[DFT-r2SCAN] AuGaHf (space group F-43m): ν (Hill average) = 0.314, longitudinal sound speed in the polycrystalline material = 4.199 km s⁻¹, speed of sound (shear waves, polycrystal) = 2.189 km s⁻¹, elastic-constant Debye temperature T_D = 268.7 K